Computed values

formula & space group & system & functional & surface energy [J m⁻²] \\
\hline
LiAlTiO4 & P4322 & (001) surface & DFT-r2SCAN & 1.19 \\
orthorhombic Hf-Zr-Rh compound HfZr2Rh3 (110) & Immm, orthorhombic & - & r2SCAN+rVV10 & 2.22 \\
La3Si2O & C2/c & (101) surface & r2SCAN+rVV10 & 0.96 \\
ScCu4Ag & F-43m & (210) surface & DFT-r2SCAN & 1.73 \\